Simulation summary

r2SCAN+rVV10 gives Au1 Mo1 Ta2 (space group Fm-3m, #225) a magnetic moment per atom of 0.00 Bohr magnetons per atom. DFT-PBE gives Al1 B1 S4 Sr1 (space group P4/nbm, #125) a magnetic moment per atom of 0.00 Bohr magnetons per atom. DFT-r2SCAN predicts that hexagonal tantalum heminitride (space group P-31m, #162) has a magnetic moment per atom of 0.00 Bohr magnetons per atom. DFT-r2SCAN predicts that In2 N3 Zr4 (space group P-3m1, #164) has a magnetic moment per atom of 0.00 Bohr magnetons per atom.